Calculated properties

compound, method, remark, reaction energy for separately adsorbed reactants and products [eV]
dissociation of adsorbed CH₃CH(CH₃)NCHCH₃ into adsorbed CH₃CH(CH₃)NCCH₃ and H on the Co/Si-terminated CoSi₂(110) surface, rev-vdW-DF2, not checked against measurements, -0.07